{"compound": "bare wurtzite ZnO(10-10)", "system": "ligand transfer O* + BF3 → O-BF2* + F*, which hands F to a top Zn atom (originally bonded to 3 O), 1.34 nm² cell", "method": "r²SCAN+rVV10", "Bader charge of the reacting Zn atom at the transition state [e]": 1.35, "Bader charge of the reacting O atom at the transition state [e]": -1.51, "Bader charge of the reacting B atom at the transition state [e]": 2.48, "Bader charge of the reacting F atom at the transition state [e]": -0.76}